First-principles data

| crystal | system | theory | remark | A_iso(69Ga) of the atom with the highest spin population, q = +1 [MHz] |
|---|---|---|---|---|
| oxygen vacancy near the SiO2/GaN(1-100) interface | 0.7 Å into the amorphous SiO2 from interface 1, at a site bonded to 1 Ga + 1 Si | HSE | one site in one model; this method missed its lab check | 4030.4 |